[RPBE] Bi substituting for Al at the Σ7 (321)[-111] symmetric tilt grain boundary in fcc Al, 0.30 nm² of GB area per Bi atom, stretched perpendicular to the GB plane at 0 K, in-plane lattice parameters fixed, bicrystal of 52 sites, 4.9 Å minimum width, GBs 14 Å apart, strain measured from the undoped bicrystal length, tension taken as positive (remark: not fully relaxed; a rearranged structure's, as it has already given way in part): normal stress under 18.75% tensile strain = 3.8 GPa, normal stress under 19.5% tensile strain = 4.2 GPa, normal stress under 21% tensile strain = 4.2 GPa
[RPBE] interstitial boron impurity at the Σ3 (111)[1-10] symmetric tilt grain boundary in body-centered cubic tungsten, 0.17 nm² of GB area per B atom, stretched perpendicular to the GB plane at 0 K, in-plane lattice parameters fixed, bicrystal of 30 sites, 4.5 Å minimum width, GBs 14 Å apart, strain measured from the undoped bicrystal length, tension taken as positive (remark: not fully relaxed): normal stress under 24.75% tensile strain = 28.6 GPa, normal stress under 25.5% tensile strain = 28.9 GPa, normal stress under 27% tensile strain = 28.5 GPa
[DFT-r2SCAN] perfect crystal of fcc Cu, tension normal to (111) at 0 K, lateral lattice fixed, no shear, smallest cell so no slip is possible, tensile stress positive: normal stress under 18% tensile strain = 24.2 GPa, normal stress under 21% tensile strain = 24.8 GPa, normal stress under 21.75% tensile strain = 24.8 GPa, normal stress under 22.5% tensile strain = 24.8 GPa, normal stress under 24% tensile strain = 24.6 GPa, normal stress under 27% tensile strain = 23.8 GPa
[RPBE] perfect crystal of bcc Mo, tension normal to (114) at 0 K, lateral lattice fixed, no shear, smallest cell so no slip is possible, tensile stress positive: normal stress under 30% tensile strain = 37.1 GPa, normal stress under 33% tensile strain = 37.0 GPa